compound & case & method & remark & kinetic energy of the projectile (at 465.2 fs) [eV] \\
\hline
a-SiO₂ bearing 4.1 Si–CH₃ groups per nm² & one impact of a neutral 25 eV Ar atom, normal-incidence trajectory, lateral offset 1.54 Å from O (3.2 Å below top) and 1.40 Å from O (5.8 Å below top), T = 0 K, depths from the top host atom (positive into the slab) & r2SCAN molecular dynamics & the total energy wasn't well conserved; one trajectory, not a mean; a learned potential made the glass & 1.97 \\